First-principles data

ωB97X-D3(BJ) gives gas-phase ligand exchange between PtHF5 and AlH3 to form PtH2F4 and AlH2F (remark: a species has a lower, rearranged form) a Pt–F interatomic distance for the bond that reacts in the first reactant of 1.86 angstrom, a first-reactant Mayer bond order for the Pt–F bond that undergoes reaction of 0.86 and a net charge on the Pt atom in reactant 1 by Hirshfeld partitioning of 0.90 e.

ωB97X-D3(BJ) predicts that the transition state of the gas-phase protolysis PtHF5 + H2 → PtH2F4 + HF (triplet path, step 2 of 2) has a d(Pt–F) for the bond broken by the reaction of 2.91 angstrom, a MBO of the Pt–F bond that breaks in the reaction of 0.10, a length of the hydrogen–hydrogen bond that breaks during the reaction of 3.13 angstrom, a Mayer bond order of the H-H bond cleaved in the reaction of 0.00, a platinum–hydrogen distance for the bond that the reaction forms of 2.60 angstrom and a Mayer bond order of the new Pt–H bond made by the reaction of 0.13.